Computed values

Task: estimate the HSE06 result for selenium on a lattice site (Se_C) in carbon (Fd-3m, no. 227) (charge +1, spin 1/2, about Cs symmetry, nucleus: C with 4 C at 1.54 to 1.57 Å, 2.93 Å from the atom with the most spin).
Answer: principal ¹³C hyperfine value (smallest in size) 33.7 MHz, principal ¹³C hyperfine value (middle in size) 34.3 MHz, principal ¹³C hyperfine value (largest in size) 36.9 MHz and core-polarization part of the isotropic ¹³C hyperfine coupling 0.07 MHz

Task: estimate the HSE06 result for substitutional nickel on the silicon site (Ni_Si) in 3C-carborundum (3C polytype, charge +1, spin 1/2, about C3v symmetry, nucleus: C with 4 Si at 1.89 Å, 4.78 Å from the atom with the most spin, mean of 3 alike).
Answer: principal ¹³C hyperfine value (smallest in size) 3.76 MHz, principal ¹³C hyperfine value (middle in size) 4.10 MHz, principal ¹³C hyperfine value (largest in size) 5.90 MHz and core-polarization part of the isotropic ¹³C hyperfine coupling -0.36 MHz